Calculated properties

formula; symmetry; system; method; remark; relative energy (lowest-energy step site set to zero) [eV]
Ru; P63/mmc; adsorbed atomic Cl on the (0001) surface, unreconstructed, with the B step (close-packed, with a triangular microfacet), on the vicinal (01-19) surface with terraces 10.5 Å wide on average, between A and B steps in turn, one Cl per 8.1 Å of step, with Cl at the step, bonded to 2 Ru of the step's edge; GGA-PBEsol; "not checked against measurements; on a coarse k-mesh; may be a saddle"; 0.16